According to HSE06, a vanadium substitutional on Zr in monoclinic ZrO$_{2}$ (space group P2$_{1}$/c, #14) (charge -1, spin 1, about C1 symmetry, nucleus: O with 2 Zr at 2.03 to 2.11 Å and 1 V at 2.05 Å, 2.05 Å from the atom with the most spin) has a net p spin on the atom (in its PAW sphere) of 0.003 electrons.
According to HSE06, a Pd substitutional on Ga (PdGa) in beta-Ga$_{2}$O$_{3}$ (space group C2/m, #12) (charge 0, spin 1/2, on the Ga site with 6 O at a mean 2.00 Å, about C1 symmetry, nucleus: O with 2 Ga at 1.81 to 1.89 Å and 1 Pd at 2.17 Å, 2.17 Å from the atom with the most spin) has a net p spin on the atom (in its PAW sphere) of 0.133 electrons.
At the HSE06 level, a Ru substitutional on Al (RuAl) in corundum (Al$_{2}$O$_{3}$) (charge -2, spin 1/2, about C1 symmetry, nucleus: O with 3 Al at 1.79 to 1.95 Å and 1 Ru at 2.14 Å, 2.14 Å from the atom with the most spin, mean of 2 alike) (remark: this charge is never the stable one) shows a net p spin on the atom (in its PAW sphere) of 0.002 electrons.
At the HSE06 level, a Hg substitutional on Hf (HgHf) in m-HfO$_{2}$ (charge -1, spin 1/2, about C1 symmetry, nucleus: O with 2 Hf at 2.01 to 2.07 Å and 1 Hg at 2.12 Å, 2.69 Å from the atom with the most spin) shows a net p spin on the atom (in its PAW sphere) of 0.187 electrons.
At the HSE06 level, a Sc substitutional on Al adjacent to an Al vacancy (ScAl–VAl) in AlN (charge 0, spin 3/2, about Cs symmetry, nucleus: N with 2 Al at 1.83 Å and 1 Sc at 2.00 Å, 3.23 Å from the atom with the most spin) shows a net p spin on the atom (in its PAW sphere) of 0.286 electrons.
According to HSE06, a Rh substitutional on Ti (RhTi) in antiferrodistortive SrTiO$_{3}$ (charge +1, spin 1, about C1 symmetry, nucleus: O with 1 Rh at 1.86 Å, 1 Ti at 2.14 Å and 2 Sr at 2.68 to 2.75 Å, 1.86 Å from the atom with the most spin) (remark: some of the distortion may be the host's own) has a net p spin on the atom (in its PAW sphere) of 0.251 electrons.